Formula  Case  Theory  Remark  Result
O vacancy with one extra H atom near the interface between (001)-oriented bixbyite In2O3 and an amorphous Al2O3 overlayer  depth in a-Al2O3 = 5.2 Å, relative to interface 1  r²SCAN  one site in one model; a nearby site is lower; a lower state of another sort isn't counted; a lower structure may be missing; the passivant doesn't stay bonded at the defect; includes a wider rearrangement of the stack; not checked against measurements  ΔE_pass (vs. molecular H2, E_F at bixbyite In2O3 midgap, negative if exothermic) -4.90 eV
a regular Si-Si bond with added H near the interface of nitrided SiO2 on Si(001)  1.2 Å into the Si from interface 1  HSE06  one site in one model; not checked against measurements  passivation energy relative to H2 molecules (negative if exothermic) with the Fermi level at Si midgap 0.54 eV
complex of added hydrogen and a trivalent carbon center (back-bonded to three Si) near the interface in structural model 3 of SiO2-covered polar-face 4H-SiC  0.9 Å deep in 4H-SiC, interface 2, C-face (000-1) 4H-SiC/SiO2  HSE06  one site in one model; a lower structure may be missing; this method missed its lab check  ΔE_rxn of passivation by atom exchange with molecular H2 (< 0 if exothermic, mid-gap Fermi level in 4H-SiC) -2.19 eV
C on Si's site with added H near the interface of HfO2/SiO2 on Si0.75Ge0.25(001) strained to Si  3.1 Å into the Si0.75Ge0.25 from interface 1, the upper (001) face of Si0.75Ge0.25 against SiO2  HSE06  one site in one model; not checked against measurements  passivation energy referenced to molecular H2 (negative = exothermic, E_F at mid-gap of Si0.75Ge0.25) 0.17 eV
substitutional Al on an In site with added H near the amorphous Al2O3/amorphous In3GaZn2O8 interface  depth in a-In3GaZn2O8 = 2.3 Å, relative to interface 1  HISS  one site in one model; not checked against measurements  ΔE of the passivation reaction with H2 molecules as reference, E_F = midgap of a-In3GaZn2O8 (ΔE < 0 exothermic) -2.81 eV
an O vacancy with added 2 H near the interface of amorphous SiO2 on amorphous InGaZnO4  5.6 Å into the amorphous SiO2 from interface 1  r²SCAN  one site in one model; the passivant doesn't stay bonded at the defect; includes a wider rearrangement of the stack; an unsure charge correction; not checked against measurements  ΔE of the passivation reaction with H2 molecules as reference, E_F = midgap of a-InGaZnO4 (ΔE < 0 exothermic) -2.68 eV
O vacancy with 2 added H atoms near the amorphous HfO2/amorphous InGaZnO4 interface  depth in a-InGaZnO4 = 0.8 Å, relative to interface 1  HSE06  one site in one model; a nearby site is lower; a lower state of another sort isn't counted; includes a wider rearrangement of the stack; a lower structure may be missing; the passivant doesn't stay bonded at the defect; not checked against measurements  ΔE of the passivation reaction with H2 molecules as reference, E_F = midgap of a-InGaZnO4 (ΔE < 0 exothermic) -3.68 eV
O-deficient site (V_O) with added H close to the a-Al2O3/a-InGaZnO4 interface  depth in a-InGaZnO4 = 0.7 Å, relative to interface 2  HSE06  one site in one model; a lower structure may be missing; the passivant doesn't stay bonded at the defect; an unsure charge correction; not checked against measurements  ΔE of the passivation reaction with H2 molecules as reference, E_F = midgap of a-InGaZnO4 (ΔE < 0 exothermic) -2.02 eV
O-deficient site (V_O) with added H close to the a-Al2O3/a-InGa3Zn2O8 interface  depth in a-Al2O3 = 2.0 Å, relative to interface 1  HISS  one site in one model; includes a wider rearrangement of the stack; an unsure charge correction; a lower structure may be missing; the passivant doesn't stay bonded at the defect; not checked against measurements  ΔE of the passivation reaction with H2 molecules as reference, E_F = midgap of a-InGa3Zn2O8 (ΔE < 0 exothermic) -2.99 eV
substitutional W on an Ga site with added H near the amorphous HfO2/amorphous InGa3Zn2O8 interface  depth in a-InGa3Zn2O8 = 5.8 Å, relative to interface 1  r²SCAN  one site in one model; includes a wider rearrangement of the stack; not checked against measurements  ΔE of the passivation reaction with H2 molecules as reference, E_F = midgap of a-InGa3Zn2O8 (ΔE < 0 exothermic) -1.44 eV
Ge dangling bond (backed by two Si and one Ge) with added H near the interface of SiO2 on relaxed Si0.5Ge0.5(001)  0.9 Å from interface 1 on the Si0.5Ge0.5 side  HSE06  one site in one model; a lower structure may be missing; this method missed its lab check  passivation energy referenced to molecular H2 (negative = exothermic, E_F at mid-gap of Si0.5Ge0.5) -0.84 eV
substitutional Al on an In site with added H near the amorphous HfO2/amorphous In3GaZn2O8 interface  depth in a-In3GaZn2O8 = 1.5 Å, relative to interface 1  HSE06  one site in one model; the passivant doesn't stay bonded at the defect; its depth differs with its charge; not checked against measurements  ΔE of the passivation reaction with H2 molecules as reference, E_F = midgap of a-In3GaZn2O8 (ΔE < 0 exothermic) -2.04 eV
O vacancy with 2 added H atoms near the amorphous HfO2/amorphous In2O3 interface  depth in a-In2O3 = 6.5 Å, relative to interface 1  r²SCAN  one site in one model; a lower structure may be missing; the passivant doesn't stay bonded at the defect; a nearby site is lower; a lower state of another sort isn't counted; includes a wider rearrangement of the stack; an unsure charge correction; not checked against measurements  ΔE of the passivation reaction with H2 molecules as reference, E_F = midgap of a-In2O3 (ΔE < 0 exothermic) -4.39 eV
Si dangling bond (backed by three N) with added H near the interface of SiO2 on Si3N4 (model 2)  depth in a-Si3N4 = 2.4 Å, relative to interface 2  r²SCAN  one site in one model; a lower structure may be missing; not checked against measurements  ΔE of the passivation reaction with H2 molecules as reference, E_F = midgap of a-Si3N4 (ΔE < 0 exothermic) -1.75 eV
an O vacancy with added H near the interface of amorphous HfO2 on amorphous InGaZn4O7  2.7 Å into the amorphous InGaZn4O7 from interface 1  r²SCAN  one site in one model; includes a wider rearrangement of the stack; a lower structure may be missing; the passivant doesn't stay bonded at the defect; not checked against measurements  ΔE of the passivation reaction with H2 molecules as reference, E_F = midgap of a-InGaZn4O7 (ΔE < 0 exothermic) -1.29 eV
O vacancy with 2 added H atoms near the amorphous Al2O3/amorphous InGaZn4O7 interface  depth in a-Al2O3 = 1.9 Å, relative to interface 1  r²SCAN  one site in one model; a lower structure may be missing; the passivant doesn't stay bonded at the defect; its depth differs with its charge; not checked against measurements  ΔE of the passivation reaction with H2 molecules as reference, E_F = midgap of a-InGaZn4O7 (ΔE < 0 exothermic) -1.45 eV